Ag2Mn(BO3)2 (space group R-3)
functional: r²SCAN+U
Bader partial charge averaged over Ag sites: 0.70 e
Bader partial charge averaged over Mn sites: 2.08 e
Bader partial charge averaged over B sites: 2.42 e
Bader partial charge averaged over O sites: -1.39 e

TmNiGe3 (space group Cmmm)
functional: r²SCAN
real relative permittivity (n² − k²) at 633 nm: 1.7
ε″(633 nm): 22

Rb6BiSb (space group P-6m2)
functional: r²SCAN+rVV10
distance between the nearest rubidium and bismuth atoms: 3.67 Å
distance between the nearest rubidium and antimony atoms: 3.67 Å
minimum Rb–Rb interatomic distance: 3.69 Å

Sr2RhTiO6 (space group Fm-3m)
functional: HSE
calculated spin-resolved band gap (one channel): 3.05 eV

SrPt2Al2 (space group I4/mmm)
functional: r²SCAN
ΔEf: -1.07 eV per atom

BaNi2Ga (space group P6_3/mmc)
functional: r²SCAN
imaginary part of the dielectric constant due to interband transitions at 3 eV: 10
imaginary part of the dielectric constant due to interband transitions at 5 eV: 4.9

MnFe2InC (space group C2/m)
functional: r²SCAN
relative change in magnetic moment per unit volumetric strain, (dM/M)/(dV/V): 0.88
bulk modulus under hydrostatic loading: 136 GPa

Rb3K3CdBr8 (space group R-3m)
functional: r²SCAN+SOC
valence-band spin-splitting energy: 0.00 meV
α (VB spin splitting): 0.00 eV Å
conduction-band spin splitting: 0.00 meV
conduction band spin splitting parameter αc: 0.00 eV Å

SrCa4Ag (space group P2_1/m)
functional: r²SCAN
average QTAIM atomic volume of Sr: 36.5 Å³
average QTAIM atomic volume of Ca: 33.0 Å³
average QTAIM atomic volume of Ag: 76.3 Å³

La6As2TeSe3 (space group C2/m)
functional: r²SCAN+rVV10
σ_abs/V for a small spherical nanoparticle in water at λ = 400–700 nm: 11 μm²/μm³
σ_abs/V for a small spherical nanoparticle in water at λ = 700–1350 nm: 26 μm²/μm³

SrMg2PtSn (space group I4mm)
functional: r²SCAN
color coordinate L*: 80
CIELAB red-green coordinate a*: -4
color parameter b*: 5
metric chroma C*ab: 6

Nd5Ir2 (space group C2/c)
functional: r²SCAN
second-order elastic constant C11: 80.0 GPa
second-order elastic constant C12: 44.9 GPa
second-order elastic constant C13: 40.7 GPa
second-order elastic constant C22: 83.2 GPa
second-order elastic constant C23: 49.0 GPa
second-order elastic constant C33: 91.6 GPa

Y3Zn2 (space group P4/mmm)
functional: r²SCAN
volume: 24.9 Å^3/atom

Li2SrZrCl8 (space group P-1)
functional: r²SCAN+rVV10
c-axis electron effective mass: 1.6 m0
effective mass of electrons (14° from the normal to the a–c plane): 4.3 m0

Ca3Mg2Pd4 (space group C2/m)
functional: r²SCAN
real relative permittivity (n² − k²) at 633 nm: -6.0
ε″(633 nm): 8.7

Cu3Ga (space group I4/mmm)
functional: r²SCAN
PDOS(EF) of copper 3d orbitals per eV per atom of Cu: 0.094
PDOS(EF) of gallium 4s orbitals per eV per atom of Ga: 0.088
PDOS(EF) of gallium 4p orbitals per eV per atom of Ga: 0.44

Sb(CH3)(N3)2 (space group P-1)
functional: r²SCAN+rVV10
EFG Vzz (Sb): -71.9 ×10²¹ V/m²
asymmetry parameter η of the Sb EFG tensor: 0.20
size of the Sb NMR quadrupolar coupling CQ: 944 MHz
max. NQR freq. (Sb): 281 MHz
EFG Vzz (C): 0.87 ×10²¹ V/m²
asymmetry parameter η of the C EFG tensor: 0.26

Y3Tl5 (space group Cmcm)
functional: r²SCAN
reflectance at 450 nm: 57 %
reflectance at 550 nm: 59 %
reflectance at 633 nm: 61 %
reflectance at 650 nm: 61 %

Pd4Au3In (space group I4/mmm)
functional: r²SCAN
4d orbital population per Pd atom (occupied states): 9.4
centre of gravity of the occupied Pd 4d states with respect to the Fermi energy: -2.40 eV
5d orbital population per Au atom (occupied states): 9.7
centre of gravity of the occupied Au 5d states with respect to the Fermi energy: -4.07 eV
5s orbital population per In atom (occupied states): 1.2
centre of gravity of the occupied In 5s states with respect to the Fermi energy: -6.14 eV

NaAgPtF6 (space group P-31c)
functional: r²SCAN shifted to the HSE06 gap
n∞: 1.72
optical dielectric constant: 2.95
real part of the complex refractive index at 589 nm: 1.78
optical anisotropy Δn in the long-wavelength limit: 0.017
birefringence at a wavelength of 589 nm: 0.014
Abbe number Vd: 14

Y2Ni3Ge2 (space group C2/m)
functional: r²SCAN
imaginary part of the dielectric constant due to interband transitions at 0.5 eV: 68
imaginary part of the dielectric constant due to interband transitions at 0.75 eV: 40
imaginary part of the dielectric constant due to interband transitions at 1 eV: 25
imaginary part of the dielectric constant due to interband transitions at 1.25 eV: 23
imaginary part of the dielectric constant due to interband transitions at 1.5 eV: 21
imaginary part of the dielectric constant due to interband transitions at 2 eV: 17

SrAg4In2Al (space group R-3m)
functional: r²SCAN
color coordinate L*: 85
CIELAB red-green coordinate a*: 2
color parameter b*: -1
metric chroma C*ab: 2

rutile-type MgH2
functional: r²SCAN
average QTAIM atomic volume of Mg: 5.8 Å³
average QTAIM atomic volume of H: 12.2 Å³

C14H17N5OS2Zn (space group P-1)
functional: r²SCAN+rVV10
2p orbital population per N atom (occupied states): 3.7
band center ε_2p − E_VBM of occupied N states: -4.14 eV
1s orbital population per H atom (occupied states): 0.7
band center ε_1s − E_VBM of occupied H states: -5.65 eV
3p orbital population per S atom (occupied states): 4.3
band center ε_3p − E_VBM of occupied S states: -1.55 eV

Rb4RhSbCl12 (space group P4/mmm)
functional: r²SCAN+rVV10
EFG Vzz (Sb): -0.062 ×10²¹ V/m²
asymmetry parameter η of the Sb EFG tensor: 0.00
size of the Sb NMR quadrupolar coupling CQ: 0.814 MHz
max. NQR freq. (Sb): 0.244 MHz

C8H12BGaIN4S2 (space group C2/m)
functional: r²SCAN+rVV10
4s orbital population per Ga atom (occupied states): 1.1
band center ε_4s − E_VBM of occupied Ga states: -6.22 eV
4p orbital population per Ga atom (occupied states): 1.6
band center ε_4p − E_VBM of occupied Ga states: -3.34 eV
2p orbital population per B atom (occupied states): 2.1
band center ε_2p − E_VBM of occupied B states: -3.64 eV

CuMgIn4S8 (space group R3m)
functional: r²SCAN
second-order elastic constant C11: 118 GPa
second-order elastic constant C12: 62.5 GPa
second-order elastic constant C13: 51.7 GPa
second-order elastic constant C33: 109 GPa
second-order elastic constant C44: 21.0 GPa
second-order elastic constant C14: 8.7 GPa

Zr3CuC (space group Cmcm)
functional: r²SCAN
plasma energy: 2.80 eV
root-mean-square Fermi velocity: 3.29 ×10⁵ m/s
ρ0 × λ: 21.3 ×10⁻¹⁶ Ω m²
lowest free-carrier plasma energy: 2.56 eV
maximum Drude plasma frequency: 3.15 eV
best-axis ρλ: 17.3 ×10⁻¹⁶ Ω m²

Rb2PtI4Cl2 (space group C2/m)
functional: HSE
calculated direct gap Eg^dir: 1.55 eV
calculated band gap with SOC: 1.25 eV
calculated lowest direct bandgap including spin-orbit interaction: 1.55 eV

Li3NbO4 (space group Pmn21)
functional: r²SCAN
CBM effective mass: 6.40 m0

Er2CuGe6 (space group Amm2)
functional: r²SCAN
PDOS(EF) of erbium 5d orbitals per eV per atom of Er: 0.29
PDOS(EF) of copper 3d orbitals per eV per atom of Cu: 0.067
PDOS(EF) of germanium 4s orbitals per eV per atom of Ge: 0.025
PDOS(EF) of germanium 4p orbitals per eV per atom of Ge: 0.17

Rb3MgMn2F9 (space group P-3m1)
functional: r²SCAN+U
ΔEf: -3.21 eV per atom